When Hf₃Zr₄Co₂ intermetallic [C2/m] is calculated with r2SCAN, the plasma frequency is 2.49 eV, the Fermi-surface rms average of v_F is 2.28 ×10⁵ m/s, the product of electrical resistivity ρ and carrier mean free path λ is 19.3 ×10⁻¹⁶ Ω m², the plasma frequency along the direction where it is lowest is 1.84 eV, the largest principal value of ω_p is 3.23 eV and the ρ_0λ along the best axis is 12.0 ×10⁻¹⁶ Ω m².

When the indium chromium bromide In₄CrBr₇ [C2/m] is calculated with r²SCAN+U+rVV10, the plasma frequency is 1.53 eV, the Fermi-surface rms average of v_F is 3.22 ×10⁵ m/s, the product of electrical resistivity ρ and carrier mean free path λ is 83.7 ×10⁻¹⁶ Ω m², the plasma frequency along the direction where it is lowest is 0.50 eV, the largest principal value of ω_p is 2.48 eV and the ρ_0λ along the best axis is 35.5 ×10⁻¹⁶ Ω m².

We ran r2SCAN on Cr2MnCo [Pmmm] and found that its plasma frequency is 2.91 eV, its Fermi-surface rms average of v_F is 2.96 ×10⁵ m/s, its product of electrical resistivity ρ and carrier mean free path λ is 19.6 ×10⁻¹⁶ Ω m², its plasma frequency along the direction where it is lowest is 2.57 eV, its largest principal value of ω_p is 3.11 eV and its ρ_0λ along the best axis is 17.5 ×10⁻¹⁶ Ω m².

When Ba₆Rh₂IBr₃ [C2/m] is calculated with r²SCAN+rVV10, the plasma frequency is 2.00 eV, the Fermi-surface rms average of v_F is 3.15 ×10⁵ m/s, the product of electrical resistivity ρ and carrier mean free path λ is 41.2 ×10⁻¹⁶ Ω m², the plasma frequency along the direction where it is lowest is 0.64 eV, the largest principal value of ω_p is 3.17 eV and the ρ_0λ along the best axis is 17.1 ×10⁻¹⁶ Ω m².